{"compound": "ZrNi2Si2", "space_group": "I4/mmm, No. 139", "system": "point defect Sn_Si, 1 of 10 replaced", "method": "HSE06", "DOS near E_F (about ±0.4 eV) [states/eV per atom]": 0.375}
{"compound": "MgNiSi", "space_group": "I4/mmm, No. 139", "system": "point defect Al_Si, 1 of 10 replaced", "method": "HSE06", "DOS near E_F (about ±0.4 eV) [states/eV per atom]": 0.340}
{"compound": "Pt2In3", "space_group": "P-3m1, No. 164", "system": "point defect Sn_In (11-fold site), 1 of 18 replaced", "method": "r2SCAN+SOC", "DOS near E_F (about ±0.4 eV) [states/eV per atom]": 0.240}
{"compound": "Ta7Mo", "space_group": "Cmmm", "system": "Hf substituting for Ta (next to 8 Ta), 3.57% Hf", "method": "r2SCAN+SOC", "DOS near E_F (about ±0.4 eV) [states/eV per atom]": 1.174}
{"compound": "TaIrAl", "space_group": "P-62m, No. 189", "method": "rMGGAC", "DOS near E_F (about ±0.4 eV) [states/eV per atom]": 0.391}
{"compound": "Sc4CSe3", "space_group": "Cmmm, No. 65", "system": "point defect V_Sc× (12-fold site), 32-atom simulation cell", "method": "OFR2", "DOS near E_F (about ±0.4 eV) [states/eV per atom]": 0.336}
{"compound": "SrMg2Sn2", "space_group": "Cmme", "system": "Al substituting for Sn (4-fold site), 1 in 12", "method": "r²SCAN", "DOS near E_F (about ±0.4 eV) [states/eV per atom]": 0.199}
{"compound": "FeCo5Ga2", "space_group": "I4/mmm, No. 139", "method": "r2SCAN+rVV10", "DOS near E_F (about ±0.4 eV) [states/eV per atom]": 0.603, "spin polarisation near the Fermi level [%]": -47.22, "maximum local spin moment [μB]": 3.069}
{"compound": "Sc6Au5Ga", "space_group": "C2/m, No. 12", "system": "point defect V_Au× (12-fold site), 36-atom simulation cell", "method": "HSE06", "DOS near E_F (about ±0.4 eV) [states/eV per atom]": 0.495}
{"compound": "Sc6ZnTe2", "space_group": "P-62m, No. 189", "system": "point defect Hf_Sc (12-fold site), 1 of 18 replaced", "method": "r²SCAN", "DOS near E_F (about ±0.4 eV) [states/eV per atom]": 0.975}
{"compound": "CaTaGe", "space_group": "P4/nmm, No. 129", "system": "point defect C_i×, 24-atom simulation cell", "method": "r²SCAN", "DOS near E_F (about ±0.4 eV) [states/eV per atom]": 0.243}
{"compound": "Rh3CuAl2", "space_group": "P4/mmm, No. 123", "method": "HSE06", "DOS near E_F (about ±0.4 eV) [states/eV per atom]": 0.336}